Computed values

With r2SCAN with HSE06 band edges, we obtain for crystalline Ti3V on amorphous ZrO2 with 7 O/nm² between them (remark: a learned potential made the glass; doubtful) a p-type Schottky barrier height of 4.314 eV. With r2SCAN with HSE06 band edges, we obtain for crystalline Mo<sub>3</sub>Sc/a-Al<sub>2</sub>O<sub>3</sub>, with 4.5 O/nm² at the interface (remark: a learned potential made the glass; doubtful) a p-type Schottky barrier height of 4.417 eV. Calculations on amorphous Lu0.9Ga0.1O1.5 on GaN with r2SCAN with hybrid band edges (remark: a learned potential made the glass) yield a ΔE<sub>v</sub> (hole barrier) of 1.337 eV. With r2SCAN with HSE06 band edges, we obtain for crystalline MoZr/a-Al<sub>2</sub>O<sub>3</sub>, with 4.5 O/nm² at the interface (remark: a learned potential made the glass; doubtful) a p-type Schottky barrier height of 4.716 eV. Calculations on amorphous Si0.6Zr0.4O1.45N0.36 on GaN with r2SCAN with hybrid band edges (remark: a learned potential made the glass) yield a ΔE<sub>v</sub> (hole barrier) of 0.404 eV. Calculations on Bi<sub>3</sub>Ba/a-HfO<sub>2</sub> with r2SCAN with HSE06 band edges (remark: a learned potential made the glass; doubtful) yield a p-type Schottky barrier height of 4.329 eV. Calculations on Lu<sub>3</sub>Nb/a-HfO<sub>2</sub> with r2SCAN with HSE06 band edges (remark: a learned potential made the glass; doubtful) yield a p-type Schottky barrier height of 4.616 eV. With r2SCAN with HSE06 band edges, we obtain for crystalline Hf3TiN4 on amorphous ZrO2 with 7 O/nm² between them (remark: a learned potential made the glass; doubtful) a p-type Schottky barrier height of 3.668 eV.